According to r2SCAN+rVV10 with HSE06 band edges, O-site N (N<sub>O</sub>) in Ba<sub>3</sub>Sb<sub>2</sub>O (Pbam) has a lower bound on the Huang–Rhys factor S for electron capture in charge state 0 of 12.4.